DFT results

According to r²SCAN+U with the gap of HSE06, with independent particles, Ni$_4$CoO$_8$ (R$\bar{3}$m, no. 166) has a film extinction coefficient at 365 nm of 1.56 and an optical constant n of the film at a wavelength of 365 nm of 3.56.
At the r²SCAN+U level, Ni2 O8 Pd1 Pt1 Zn2 (P2221) shows an E$_{form}$ of -1.19 eV atom⁻¹.
According to r²SCAN+rVV10, Zn$_3$SiAs$_2$Se$_2$ (P$\bar{4}$m2, no. 115) has a cell volume per atom of 21.8 Å³ per atom.
At the r2SCAN meta-GGA level, LuBi$_3$O$_6$ (P31c, no. 159) shows an E$_{form}$ of -1.73 eV atom⁻¹.